Formula & Symmetry & Theory & Remark & Result \\
\hline
Rb$_2$HgO$_2$ & I4/mmm & r²SCAN & - & theoretical energy band gap 2.6 eV \\
GdCoGe & P4/nmm & r²SCAN & - & largest site-resolved magnetic moment 7.08 μ_B; saturation magnetic polarisation J$_s$ 0.00 T; modulus of the electron spin polarization P(E$_F$) 0.00 %; E(lowest non-FM order) − E(FM) -7 meV per magnetic atom \\
Al$_2$Ti$_3$O$_5$ & P$\bar{1}$ & r2SCAN+U & the magnetic order is undecided & net spin moment 0.1 μB/atom \\
Cu$_2$VO$_5$ & Pnnm & HSE & - & theoretical minimum direct energy gap 2.00 eV; crystallographic density D$_x$ 4.00 g/cm3 \\
Sc2Te2Se & Fdd2 & r2SCAN+rVV10 & - & crystallographic density D$_x$ 5.06 g/cm3; signed distance to the hull of all other phases (positive above) 17 meV/atom; cohesion energy 4.83 eV atom⁻¹ \\
Cu5O4 & C2/m & r2SCAN+U & - & theoretical energy band gap 0.8 eV \\
Ru$_2$VO$_6$ & P$\bar{4}$2$_1$m & r2SCAN+U & - & cell volume per atom 10 A^3/atom \\
V$_4$MnFe$_3$ & Im$\bar{3}$m & r²SCAN & - & E$_{form}$ -0.1 eV atom⁻¹ \\